Relaxed structures from a DFT study of these cases:
- a C vacancy with added 4 H near the interface of SiO2 on the polar faces of 4H-SiC
- a C vacancy near the interface of SiO2 on the polar faces of 4H-SiC

They can include metastable forms and reference structures, such as a clean host or a free molecule. Learned potentials proposed many of the starting structures, and made any amorphous part.

A periodic cell (C90H12O63Si120, charge +1, net moment 1 μB), relaxed in r2SCAN:
285
Lattice="11.0972 0 0 -0.4268 11.089 0 -0.8096 0.6209 25.9901" pbc="T T T"
C 4.069 4.634 0.485
C 4.936 1.633 0.622
C 3.179 7.625 0.603
C 10.857 0.106 0.737
C 7.968 1.035 0.709
C 1.891 2.379 0.73
C 7.041 3.886 0.748
C 0.977 5.298 0.701
C 6.167 6.862 0.673
C 8.286 9.022 0.68
C 2.324 10.557 0.73
C 10.018 3.046 0.758
C 9.189 6.063 0.791
C 0.19 8.286 0.78
C 5.311 9.813 0.758
Si 2.76 5.854 1.135
Si 3.631 2.897 1.2
Si 7.043 10.316 1.239
Si 1.464 0.657 1.346
Si 6.603 2.17 1.312
Si 0.608 3.575 1.349
Si 5.748 5.129 1.26
Si 7.862 7.319 1.325
Si 4.886 8.083 1.302
Si 1.903 8.817 1.312
Si 4.04 11.039 1.328
Si 8.745 4.314 1.358
Si -0.22 6.582 1.407
Si 9.991 9.495 1.352
Si 9.641 1.359 1.465
C 3.625 2.897 3.133
C 2.756 5.846 3.096
C 1.474 0.665 3.231
C 6.606 2.146 3.204
C 0.621 3.606 3.232
C 8.745 4.355 3.235
C 5.739 5.111 3.166
C 7.884 7.318 3.214
C 4.888 8.07 3.191
C 1.911 8.806 3.206
C 10.009 9.518 3.24
C 7.044 10.306 3.167
C 4.044 11.031 3.212
C 9.613 1.382 3.304
C -0.216 6.57 3.266
Si 6.182 0.423 3.824
Si 3.19 1.17 3.812
Si 5.322 3.384 3.793
Si 2.339 4.129 3.77
Si 7.451 5.593 3.821
Si 4.457 6.34 3.784
Si 1.5 7.076 3.817
Si 6.601 8.569 3.812
Si 3.614 9.3 3.831
Si 0.219 1.892 3.892
Si 8.314 2.63 3.852
Si 10.452 4.842 3.864
Si 9.589 7.803 3.867
Si 0.626 10.026 3.856
Si 8.735 10.748 3.875
C 6.182 0.412 5.723
C 3.19 1.163 5.72
C 8.322 2.633 5.734
C 5.326 3.379 5.7
C 2.336 4.137 5.682
C 7.461 5.597 5.721
C 4.463 6.341 5.702
C 1.491 7.084 5.722
C 6.599 8.563 5.722
C 3.615 9.293 5.732
C 0.213 1.896 5.776
C 10.45 4.85 5.753
C 9.592 7.808 5.757
C 0.631 10.032 5.762
C 8.734 10.754 5.764
Si 6.618 2.137 6.316
Si 3.602 2.895 6.276
Si 5.755 5.111 6.296
Si 2.755 5.858 6.313
Si 4.047 11.011 6.341
Si 1.492 0.669 6.388
Si 9.593 1.393 6.37
Si 0.643 3.628 6.359
Si 8.74 4.357 6.354
Si -0.214 6.579 6.356
Si 7.875 7.329 6.351
Si 4.895 8.066 6.352
Si 1.915 8.803 6.374
Si 10.02 9.532 6.388
Si 7.026 10.276 6.381
C 6.622 2.129 8.192
C 3.593 2.91 8.172
C 0.651 3.63 8.25
C 8.736 4.355 8.242
C 5.757 5.114 8.213
C 2.745 5.866 8.246
C -0.207 6.583 8.24
C 7.87 7.329 8.235
C 4.044 11.01 8.243
C 1.501 0.679 8.294
C 9.593 1.39 8.25
C 4.895 8.061 8.26
C 1.919 8.802 8.274
C 10.024 9.537 8.279
C 7.024 10.278 8.284
Si 4.039 4.646 8.588
Si 4.899 1.673 8.712
Si 7.009 3.835 8.835
Si 9.168 6.109 8.83
Si 7.892 0.914 8.914
Si 1.916 2.413 8.926
Si 10.044 3.104 8.851
Si 1.041 5.343 8.906
Si 6.176 6.837 8.894
Si 3.199 7.581 8.917
Si 0.207 8.302 8.902
Si 8.309 9.044 8.906
Si 5.32 9.784 8.923
Si 2.351 10.527 8.918
Si -0.646 11.267 8.912
H 4.016 3.864 10.138
H 4.862 1.913 10.155
C 10.049 3.09 10.717
C 6.982 3.804 10.699
C 9.166 6.102 10.683
C 7.934 0.904 10.832
C 1.046 5.337 10.819
C 6.172 6.783 10.797
C 3.199 7.54 10.828
C 0.202 8.287 10.795
C 8.307 9.029 10.803
C 5.327 9.735 10.832
C 2.352 10.511 10.813
C -0.634 11.264 10.808
C 1.894 2.431 10.857
C 4.045 4.545 11.017
Si 8.737 4.339 11.129
Si 1.497 0.667 11.433
H 5.581 1.067 11.44
Si -0.259 6.561 11.411
Si 7.891 7.284 11.405
Si 1.902 8.785 11.438
Si 10.026 9.535 11.409
Si 9.624 1.411 11.468
Si 0.582 3.626 11.477
Si 5.818 5.053 11.454
Si 2.724 5.841 11.491
Si 4.912 8.021 11.484
Si 7.037 10.263 11.454
H 4.079 1.535 11.613
Si 6.727 2.139 11.587
Si 4.034 10.884 11.597
Si 3.455 2.896 11.817
C 8.737 4.325 12.857
C 1.502 0.671 13.296
C 5.827 5.063 13.326
C -0.28 6.532 13.312
C 7.907 7.261 13.3
C 1.885 8.789 13.314
C 10.023 9.552 13.278
C 7.028 10.268 13.345
C 0.563 3.624 13.434
C 2.777 5.846 13.393
C 4.923 8.033 13.427
C 9.603 1.442 13.451
C 6.66 2.17 13.504
C 4.029 10.937 13.499
C 3.543 2.937 13.701
Si 7.654 5.434 13.845
Si 10.203 4.797 13.877
Si 1.418 7.075 13.928
Si 9.6 7.812 13.871
Si 0.62 10.036 13.914
Si 6.187 0.4 14.033
Si 0.239 1.865 14.022
Si 8.39 2.879 13.957
Si 4.554 6.286 13.965
Si 6.668 8.513 13.985
Si 8.739 10.767 13.954
Si 3.169 1.107 14.071
Si 5.37 3.408 14.07
Si 3.559 9.183 14.091
Si 2.203 4.215 14.157
C 8.762 4.429 15.19
H 1.262 7.152 15.375
O 9.537 7.942 15.501
O 6.061 0.385 15.643
O 4.761 6.156 15.594
O 6.987 8.552 15.616
O 0.636 10.195 15.561
O 8.734 10.508 15.585
O 2.956 0.938 15.686
O 0.447 1.659 15.679
O 5.572 3.65 15.687
O 1.862 4.551 15.735
O 3.307 8.891 15.691
Si 8.483 8.999 16.163
Si 1.501 0.513 16.28
H 8.759 4.486 16.275
Si 5.16 4.93 16.594
H 10.419 1.824 17.137
Si 6.226 0.733 17.2
Si 2.346 5.144 17.174
O 2.41 6.756 17.18
Si 3.072 8.238 17.173
O 7.455 1.771 17.326
O 3.826 4.545 17.417
O 6.218 5.333 17.735
O 8.735 8.949 17.73
O 4.89 1.456 17.78
O 4.545 8.166 17.816
O 6.081 10.399 17.932
O 1.172 11.5 17.878
O 10.021 1.562 17.978
O 2.102 9.13 18.108
Si 8.598 2.163 18.402
O 1.467 4.574 18.401
O 8.687 3.786 18.528
O 8.93 6.481 18.724
Si 5.564 9.056 18.687
Si 8.374 7.985 18.977
Si 1.459 10.328 18.99
O 6.764 8.06 19.101
Si 4.55 2.209 19.181
O 2.983 2.584 19.303
Si 5.863 5.048 19.333
O 5.471 3.487 19.448
Si 8.689 5.077 19.511
Si 1.873 3.675 19.704
O 0.041 9.996 19.668
O 8.149 1.451 19.785
H 4.81 5.924 19.835
O 4.802 9.535 20.013
O 7.225 5.227 20.19
O 2.473 10.684 20.221
O 4.962 1.151 20.322
O 0.525 2.962 20.25
O 9.029 8.587 20.31
O 9.809 4.862 20.647
Si 4.033 10.76 20.707
Si 10.074 9.694 20.842
O 2.436 4.626 20.919
Si 8.656 1.169 21.287
Si -0.528 3.598 21.322
O 9.248 10.996 21.327
O 9.492 2.486 21.745
O 1.052 6.702 21.748
O -0.234 9.038 22.095
O 7.339 0.923 22.213
Si 1.64 5.252 22.191
O 4.506 10.657 22.253
O 0.392 4.231 22.523
Si 0.194 7.641 22.752
Si 5.619 11.518 23.073
O 9.962 6.798 23.185
O 2.521 5.531 23.521
O 5.23 1.577 23.831
O 1.14 7.914 24.046
O 8.828 4.46 24.08
O 4.099 3.703 24.199
O 3.943 8.177 24.247
O 2.621 1.583 24.342
O 9.782 2.034 24.302
O 5.09 5.986 24.293
O 6.687 8.245 24.252
O 2.396 10.113 24.31
O 8.713 10.374 24.31
O 6.162 10.653 24.314
O 0.005 11.229 24.309
Si 9.589 5.875 24.448
Si 3.684 5.181 24.59
Si 4.072 2.209 24.727
Si 2.448 8.558 24.741
Si 5.331 7.512 24.792
Si 7.325 9.666 24.815
Si 1.505 11.315 24.874
Si 9.639 11.622 24.861
Si 8.804 3.119 25.019
O 7.457 2.132 25.302
O -0.094 5.657 25.265
O 8.553 6.767 25.334
H 0.999 3.011 25.625
H 6.264 4.497 25.643
H -0.642 8.86 25.674
H 4.47 10.443 25.655

A periodic cell (C90H12O63Si120), relaxed in r2SCAN:
285
Lattice="11.0972 0 0 -0.4268 11.089 0 -0.8096 0.6209 25.9901" pbc="T T T"
C 4.068 4.627 0.488
C 4.935 1.627 0.625
C 3.178 7.615 0.604
C 10.858 0.098 0.736
C 7.969 1.028 0.708
C 1.892 2.372 0.733
C 0.979 5.292 0.704
C 6.167 6.852 0.675
C 8.285 9.013 0.677
C 2.324 10.548 0.73
C 10.02 3.041 0.759
C 7.04 3.88 0.75
C 9.191 6.055 0.791
C 0.191 8.276 0.778
C 5.311 9.804 0.757
Si 2.761 5.845 1.148
Si 3.631 2.89 1.211
Si 7.042 10.307 1.241
Si 1.467 0.649 1.349
Si 6.604 2.164 1.317
Si 5.747 5.12 1.271
Si 7.862 7.308 1.329
Si 4.885 8.073 1.307
Si 1.902 8.807 1.317
Si 4.04 11.031 1.333
Si 0.611 3.569 1.355
Si 8.745 4.307 1.364
Si -0.218 6.574 1.413
Si 9.992 9.486 1.352
Si 9.642 1.352 1.466
C 3.626 2.89 3.137
C 2.758 5.837 3.102
C 1.478 0.656 3.229
C 6.606 2.14 3.205
C 0.624 3.6 3.233
C 8.744 4.348 3.236
C 5.737 5.102 3.171
C 7.885 7.305 3.212
C 4.887 8.057 3.191
C 1.912 8.794 3.207
C 10.011 9.508 3.235
C 7.045 10.296 3.162
C 4.043 11.022 3.211
C 9.615 1.375 3.3
C -0.214 6.561 3.268
Si 6.183 0.414 3.823
Si 3.193 1.167 3.823
Si 5.32 3.377 3.812
Si 2.343 4.122 3.789
Si 7.446 5.581 3.836
Si 4.457 6.328 3.804
Si 1.503 7.064 3.832
Si 6.6 8.555 3.811
Si 3.615 9.29 3.836
Si 0.225 1.886 3.89
Si 8.315 2.623 3.854
Si 10.451 4.834 3.871
Si 9.589 7.793 3.869
Si 0.629 10.016 3.857
Si 8.738 10.738 3.869
C 6.186 0.4 5.713
C 3.197 1.163 5.724
C 8.324 2.622 5.73
C 5.325 3.368 5.713
C 2.34 4.129 5.694
C 7.448 5.581 5.732
C 4.462 6.328 5.714
C 1.497 7.069 5.732
C 6.598 8.545 5.71
C 3.616 9.283 5.729
C 0.224 1.89 5.763
C 10.446 4.842 5.754
C 9.591 7.797 5.754
C 0.633 10.022 5.756
C 8.738 10.742 5.75
Si 9.608 1.385 6.347
Si 6.619 2.126 6.318
Si 3.605 2.899 6.327
Si 4.049 11.003 6.338
Si 1.501 0.661 6.385
Si 0.646 3.624 6.361
Si 8.733 4.348 6.362
Si 5.736 5.094 6.354
Si 2.766 5.839 6.367
Si -0.212 6.57 6.362
Si 7.872 7.312 6.352
Si 4.894 8.052 6.358
Si 1.917 8.792 6.378
Si 10.022 9.521 6.383
Si 7.027 10.254 6.357
C 9.619 1.379 8.215
C 6.634 2.102 8.194
C 3.596 2.906 8.207
C 0.647 3.627 8.243
C 8.727 4.339 8.247
C 5.728 5.088 8.249
C -0.213 6.577 8.241
C 7.867 7.314 8.232
C 7.03 10.244 8.245
C 4.053 11.001 8.23
C 1.508 0.668 8.281
C 2.758 5.841 8.268
C 4.896 8.054 8.259
C 1.921 8.801 8.273
C 10.025 9.527 8.27
Si 4.894 1.667 8.702
Si 7.93 0.861 8.818
Si 10.044 3.098 8.84
Si 9.162 6.095 8.83
Si 1.915 2.408 8.914
Si 6.986 3.821 8.854
Si 4.02 4.603 8.916
Si 1.051 5.346 8.905
Si 6.167 6.812 8.893
Si 3.194 7.564 8.914
Si 0.212 8.297 8.898
Si 8.312 9.025 8.895
Si 5.324 9.779 8.913
Si 2.366 10.529 8.922
Si -0.627 11.254 8.895
H 4.893 1.786 10.164
C 8.068 0.816 10.724
C 10.03 3.082 10.709
C 6.934 3.743 10.721
C 9.145 6.089 10.682
H 7.714 1.861 10.777
C 1.852 2.441 10.825
C 3.983 4.625 10.829
C 1.034 5.352 10.818
C 6.161 6.8 10.795
C 3.194 7.579 10.823
C 0.211 8.296 10.79
C 8.309 9.035 10.797
C 5.334 9.779 10.822
C 2.417 10.553 10.813
C -0.588 11.246 10.793
Si 8.688 4.311 11.124
Si 1.532 0.676 11.415
Si 5.741 5.052 11.41
Si -0.269 6.563 11.401
Si 7.877 7.282 11.395
Si 1.925 8.829 11.425
Si 10.034 9.532 11.399
Si 7.025 10.263 11.449
Si 9.704 1.388 11.456
Si 0.567 3.643 11.46
Si 2.738 5.868 11.466
Si 4.902 8.055 11.47
H 3.882 1.458 11.599
Si 4.143 11.05 11.617
Si 6.286 2.071 11.726
Si 3.44 2.994 11.67
H 5.013 2.845 11.793
C 8.715 4.328 12.849
C 1.493 0.688 13.281
C 5.792 5.068 13.305
C -0.296 6.542 13.305
C 7.893 7.268 13.294
C 1.879 8.811 13.303
C 10.019 9.559 13.272
C 7.023 10.286 13.337
C 9.596 1.446 13.429
C 0.542 3.641 13.422
C 2.759 5.873 13.382
C 4.911 8.055 13.417
C 4.026 10.96 13.523
C 6.636 2.171 13.591
C 3.513 2.972 13.627
Si 7.623 5.435 13.823
Si 8.367 2.883 13.938
Si 10.18 4.807 13.864
Si 4.532 6.304 13.946
Si 1.406 7.094 13.909
Si 9.587 7.818 13.862
Si 0.619 10.055 13.899
Si 8.735 10.774 13.941
Si 3.158 1.152 14.032
Si 0.231 1.882 14.002
Si 6.655 8.523 13.97
Si 6.175 0.398 14.069
Si 5.321 3.432 14.077
Si 2.192 4.233 14.122
Si 3.549 9.21 14.079
C 8.743 4.43 15.177
H 1.242 7.179 15.356
O 9.525 7.951 15.496
O 4.745 6.193 15.585
O 6.973 8.566 15.605
O 0.647 10.219 15.55
O 8.729 10.518 15.576
O 2.942 1.009 15.661
O 0.421 1.672 15.665
O 5.506 3.677 15.698
O 1.876 4.557 15.72
O 3.3 8.91 15.686
O 5.652 11.395 15.682
Si 8.468 9.008 16.148
Si 1.502 0.547 16.256
H 8.742 4.49 16.262
Si 5.135 4.973 16.59
H 10.391 1.802 17.101
Si 6.218 0.719 17.218
Si 2.327 5.168 17.157
O 2.378 6.781 17.174
Si 3.059 8.256 17.159
O 7.433 1.775 17.338
O 3.814 4.606 17.446
O 6.208 5.357 17.73
O 8.704 8.953 17.721
O 4.872 1.447 17.772
O 4.529 8.177 17.817
O 1.598 0.434 17.859
O 10.008 1.57 17.96
O 6.077 10.41 17.997
O 2.098 9.151 18.105
Si 8.59 2.169 18.395
O 1.447 4.586 18.384
O 8.68 3.792 18.526
O 8.916 6.489 18.727
Si 5.542 9.054 18.709
Si 8.355 7.992 18.971
Si 1.451 10.354 18.972
O 6.746 8.059 19.122
Si 4.539 2.213 19.165
O 2.975 2.597 19.291
Si 5.852 5.052 19.321
O 5.466 3.488 19.426
Si 8.677 5.082 19.508
Si 1.863 3.69 19.684
O 0.033 10.019 19.657
O 8.156 1.46 19.785
H 4.801 5.921 19.841
O 4.765 9.519 20.033
O 0.517 2.975 20.238
O 7.212 5.225 20.186
O 2.457 10.711 20.214
O 4.956 1.157 20.31
O 9.023 8.6 20.297
O 9.796 4.869 20.647
Si 4.016 10.77 20.705
Si 10.072 9.702 20.832
O 2.429 4.635 20.904
Si 8.656 1.175 21.288
Si -0.532 3.606 21.315
O 9.246 11.001 21.33
O 9.494 2.491 21.747
O 1.05 6.704 21.743
O -0.237 9.035 22.08
O 7.335 0.93 22.21
Si 1.641 5.255 22.184
O 4.492 10.679 22.252
O 0.392 4.235 22.514
Si 0.191 7.642 22.748
Si 5.616 11.524 23.074
O 9.962 6.797 23.185
O 2.523 5.531 23.513
O 5.236 1.582 23.841
O 1.139 7.915 24.039
O 8.838 4.454 24.078
O 4.083 3.697 24.197
O 3.941 8.168 24.247
O 2.624 1.57 24.341
O 9.785 2.027 24.301
O 5.087 5.977 24.292
O 6.683 8.237 24.252
O 2.397 10.104 24.31
O 8.711 10.37 24.308
O 6.162 10.644 24.302
O 0.005 11.22 24.307
Si 9.594 5.871 24.451
Si 3.679 5.176 24.594
Si 4.069 2.204 24.735
Si 2.447 8.55 24.746
Si 5.329 7.502 24.797
Si 7.322 9.659 24.815
Si 1.505 11.305 24.878
Si 9.641 11.615 24.863
Si 8.81 3.114 25.022
O 7.462 2.127 25.3
O -0.089 5.659 25.263
O 8.552 6.758 25.333
H 1.002 3.006 25.627
H 6.263 4.492 25.645
H -0.639 8.848 25.673
H 4.467 10.432 25.655

A periodic cell (C90H12O63Si120), relaxed in r2SCAN:
285
Lattice="11.0972 0 0 -0.4268 11.089 0 -0.8096 0.6209 25.9901" pbc="T T T"
C 4.07 4.642 0.483
C 4.937 1.641 0.623
C 3.179 7.631 0.603
C 10.858 0.114 0.74
C 7.969 1.043 0.712
C 1.892 2.387 0.732
C 7.042 3.894 0.748
C 0.978 5.305 0.702
C 6.168 6.869 0.672
C 8.286 9.03 0.679
C 2.325 10.566 0.73
C 10.02 3.054 0.76
C 9.19 6.07 0.79
C 0.189 8.293 0.777
C 5.311 9.822 0.758
Si 2.761 5.86 1.142
Si 3.632 2.905 1.208
Si 7.042 10.324 1.245
Si 6.604 2.179 1.319
Si 5.749 5.136 1.266
Si 7.862 7.326 1.328
Si 4.887 8.091 1.304
Si 1.902 8.824 1.314
Si 4.04 11.048 1.335
Si 1.466 0.666 1.353
Si 0.611 3.582 1.357
Si 8.746 4.322 1.364
Si -0.219 6.589 1.409
Si 9.991 9.504 1.356
Si 9.642 1.367 1.471
C 3.627 2.906 3.134
C 2.757 5.853 3.095
C 1.476 0.675 3.234
C 6.606 2.156 3.206
C 0.624 3.613 3.235
C 8.746 4.362 3.235
C 5.741 5.12 3.165
C 7.886 7.327 3.21
C 4.889 8.077 3.187
C 1.91 8.813 3.201
C 10.01 9.528 3.239
C 7.045 10.316 3.166
C 4.042 11.041 3.214
C 9.614 1.391 3.306
C -0.216 6.577 3.263
Si 6.182 0.432 3.83
Si 3.192 1.185 3.827
Si 5.321 3.395 3.806
Si 2.343 4.136 3.785
Si 7.453 5.602 3.826
Si 4.458 6.348 3.791
Si 1.501 7.082 3.82
Si 6.601 8.577 3.814
Si 3.613 9.307 3.83
Si 0.22 1.901 3.901
Si 8.313 2.639 3.86
Si 10.454 4.849 3.87
Si 9.591 7.812 3.868
Si 0.628 10.035 3.86
Si 8.735 10.757 3.88
C 6.181 0.421 5.722
C 3.194 1.183 5.731
C 8.318 2.64 5.738
C 5.327 3.392 5.704
C 2.342 4.143 5.69
C 7.463 5.607 5.715
C 4.464 6.349 5.696
C 1.494 7.088 5.713
C 6.6 8.572 5.718
C 3.613 9.297 5.72
C 0.213 1.903 5.781
C 10.454 4.856 5.753
C 9.597 7.818 5.752
C 0.633 10.043 5.759
C 8.734 10.762 5.764
Si 6.61 2.148 6.326
Si 3.612 2.92 6.328
Si 5.753 5.123 6.318
Si 2.761 5.863 6.336
Si 7.879 7.337 6.346
Si 4.893 8.07 6.348
Si 4.042 11.013 6.336
Si 1.497 0.681 6.397
Si 9.59 1.402 6.377
Si 0.651 3.635 6.369
Si 8.74 4.368 6.357
Si -0.208 6.586 6.355
Si 1.914 8.805 6.369
Si 10.023 9.542 6.388
Si 7.024 10.286 6.383
C 6.608 2.14 8.2
C 3.614 2.941 8.217
C 8.74 4.361 8.239
C 5.763 5.134 8.193
C 2.75 5.872 8.225
C -0.205 6.588 8.235
C 7.882 7.347 8.225
C 4.894 8.067 8.249
C 4.036 10.999 8.219
C 1.503 0.689 8.299
C 9.586 1.399 8.255
C 0.661 3.632 8.257
C 1.914 8.804 8.263
C 10.027 9.55 8.275
C 7.021 10.291 8.283
Si 4.88 1.658 8.713
Si 6.997 3.861 8.826
Si 4.057 4.685 8.813
Si 9.171 6.116 8.824
Si 7.874 0.934 8.924
Si 1.949 2.424 8.938
Si 10.052 3.113 8.851
Si 1.062 5.354 8.896
Si 6.188 6.847 8.872
Si 3.193 7.575 8.903
Si 0.206 8.306 8.896
Si 8.312 9.061 8.899
Si 5.313 9.786 8.91
Si 2.346 10.521 8.912
Si -0.647 11.28 8.912
H 4.803 1.691 10.172
C 10.064 3.096 10.715
C 6.969 3.838 10.687
C 4.119 4.843 10.683
C 9.167 6.108 10.677
C 7.865 0.952 10.839
H 4.343 3.737 10.823
C 1.058 5.338 10.813
C 6.219 6.858 10.776
C 3.194 7.56 10.82
C 0.192 8.283 10.79
C 8.316 9.063 10.796
C 5.324 9.73 10.819
C 2.331 10.477 10.806
C -0.65 11.282 10.809
C 1.952 2.428 10.87
Si 8.73 4.338 11.114
Si 1.496 0.661 11.428
Si 5.833 5.152 11.387
Si -0.256 6.552 11.399
Si 7.913 7.319 11.39
Si 1.89 8.772 11.428
Si 10.028 9.546 11.403
Si 7.025 10.289 11.442
H 5.544 0.962 11.521
Si 9.585 1.43 11.461
Si 0.618 3.621 11.47
Si 2.753 5.844 11.459
Si 4.914 8.028 11.465
Si 6.561 2.194 11.594
Si 4.021 10.815 11.62
H 3.898 1.208 11.674
Si 3.602 2.66 11.827
C 8.733 4.316 12.843
C 1.5 0.652 13.298
C 5.809 5.06 13.278
C -0.284 6.52 13.304
C 7.908 7.261 13.289
C 1.878 8.768 13.313
C 10.02 9.546 13.274
C 7.023 10.265 13.337
C 9.595 1.439 13.446
C 0.562 3.612 13.427
C 2.782 5.824 13.371
C 4.921 8.02 13.416
C 6.652 2.164 13.517
C 4.023 10.887 13.533
C 3.546 2.905 13.696
Si 7.642 5.427 13.815
Si 8.376 2.87 13.942
Si 10.196 4.785 13.862
Si 4.549 6.273 13.94
Si 1.42 7.047 13.912
Si 9.6 7.803 13.862
Si 0.616 10.017 13.911
Si 8.733 10.764 13.943
Si 6.181 0.39 14.03
Si 0.234 1.854 14.01
Si 5.364 3.402 14.04
Si 6.664 8.508 13.97
Si 3.167 1.072 14.08
Si 2.211 4.189 14.124
Si 3.555 9.153 14.096
C 8.749 4.424 15.172
H 1.274 7.111 15.361
O 9.536 7.935 15.496
O 4.754 6.158 15.577
O 6.983 8.545 15.607
O 0.631 10.176 15.563
O 8.729 10.503 15.578
O 5.643 11.455 15.646
O 2.948 0.924 15.698
O 0.434 1.642 15.675
O 5.57 3.663 15.662
O 1.889 4.529 15.715
O 3.299 8.86 15.698
Si 8.478 8.992 16.147
Si 1.488 0.499 16.274
H 8.742 4.487 16.258
Si 5.161 4.933 16.572
H 10.404 1.796 17.111
Si 6.221 0.725 17.195
Si 2.352 5.124 17.155
O 2.401 6.736 17.191
Si 3.064 8.217 17.176
O 7.446 1.766 17.333
O 3.838 4.544 17.418
O 6.22 5.332 17.721
O 8.726 8.945 17.72
O 4.884 1.452 17.77
O 4.535 8.153 17.829
O 6.068 10.396 17.945
O 1.161 11.487 17.876
O 10.018 1.561 17.967
O 2.096 9.113 18.115
Si 8.597 2.16 18.395
O 1.468 4.549 18.38
O 8.688 3.783 18.525
O 8.931 6.48 18.723
Si 5.556 9.048 18.69
Si 8.37 7.984 18.967
Si 1.458 10.319 18.985
O 6.761 8.055 19.101
Si 4.551 2.205 19.17
O 2.985 2.576 19.309
Si 5.86 5.044 19.313
O 5.474 3.482 19.439
Si 8.686 5.074 19.505
Si 1.871 3.67 19.693
O 0.042 9.991 19.673
O 8.156 1.453 19.784
H 4.806 5.917 19.82
O 4.801 9.522 20.024
O 0.523 2.961 20.246
O 7.219 5.224 20.178
O 2.475 10.681 20.215
O 4.969 1.144 20.309
O 9.026 8.586 20.302
O 9.803 4.859 20.644
Si 4.034 10.757 20.704
Si 10.07 9.69 20.841
O 2.429 4.63 20.905
Si 8.657 1.17 21.287
Si -0.528 3.598 21.318
O 9.243 10.992 21.326
O 9.496 2.483 21.746
O 1.05 6.703 21.745
O -0.241 9.035 22.096
O 7.337 0.928 22.209
Si 1.641 5.253 22.184
O 4.502 10.666 22.252
O 0.394 4.232 22.516
Si 0.194 7.639 22.753
Si 5.617 11.526 23.073
O 9.963 6.796 23.184
O 2.525 5.53 23.511
O 5.229 1.586 23.829
O 1.145 7.915 24.041
O 8.831 4.463 24.078
O 4.101 3.71 24.198
O 3.943 8.187 24.245
O 2.625 1.588 24.341
O 9.782 2.041 24.303
O 5.087 5.995 24.288
O 6.685 8.254 24.251
O 2.39 10.118 24.308
O 8.712 10.385 24.31
O 6.162 10.66 24.31
O 0.005 11.239 24.309
Si 9.589 5.878 24.452
Si 3.684 5.187 24.592
Si 4.073 2.216 24.733
Si 2.448 8.565 24.745
Si 5.33 7.52 24.794
Si 7.324 9.675 24.818
Si 1.504 11.323 24.878
Si 9.64 11.631 24.866
Si 8.806 3.125 25.025
O 7.458 2.14 25.303
O -0.093 5.666 25.264
O 8.549 6.769 25.331
H 1 3.019 25.627
H 6.266 4.504 25.644
H -0.645 8.868 25.671
H 4.469 10.454 25.656
